First-principles data

DFT-r2SCAN gives GaSe in P63/mmc, no. 194 a DOS near E_F (about ±0.2 eV) of 0.285 states/eV per atom and an average Fermi velocity of 8.353 10⁵ m/s.